Computed values

formula; case; theory; remark; Arrhenius parameter Ea for the rate constant from the adsorbed state at 250 °C [eV]; decadic logarithm of the rate coefficient in s⁻¹ for reaction out of the adsorbed state at 250 °C; base-10 logarithm of the reverse rate coefficient in s⁻¹ at 250 °C; lg(rf / s⁻¹) per site, reverse reaction excluded, T = 250 °C
SiOCH model surface of methylated a-SiO2 (2.8 Si-CH3/nm², 1.4 OH/nm²); "reaction O-H* + Ru(cymene)(chd) → O-Ru(cymene)(chd·H)* (Ru(cymene)(chd) = (1,3-cyclohexadiene)(p-cymene)ruthenium) at a full inhibitor layer of bis(dimethylamino)dimethylsilane (bound by SiMe2(NMe2)2 + H* → SiC4H12N* + C2H7N; 0.7 per nm²), 1.45 nm² cell, gas at 10 Pa"; transition-state theory on ωB97M-V//r2SCAN+rVV10; "not checked against measurements; from a constrained structure, not a true saddle; one patch of a glass that a learned potential made; the slab may have a lower form; with estimated vibrations"; 2.03; -7.7; -2.5; -14.1